Simulation summary

* α-cristobalite SiO2(101) with a single-silanol density of 4.9 nm⁻², reaction O-H* + AlMe2Cl → O-AlMe2* + HCl (first ligand exchange), cell area 1.63 nm²: transition-state theory on HSE06-D3(BJ)//r²SCAN+rVV10 (remark: r2SCAN+rVV10 missed its lab check on barriers) common logarithm of the reaction rate in s⁻¹ per open site under 1 Torr of reactant gas at 400 °C 4.5, log10 of the first-order rate constant in s⁻¹ for barrier crossing from the adsorbed state at 100 °C 3.6, log10 of the first-order rate constant in s⁻¹ for barrier crossing from the adsorbed state at 200 °C 5.4, log10 of the first-order rate constant in s⁻¹ for barrier crossing from the adsorbed state at 300 °C 6.6, log10 of the first-order rate constant in s⁻¹ for barrier crossing from the adsorbed state at 400 °C 7.5